DFT (PBEsol) run on ZnTiWO6 (Cm) finished: computed Eg = 2.59 eV
DFT (PBEsol) run on La2RuGaO6 (P4/mmm) finished: volume per atom = 11.8 Å³ per atom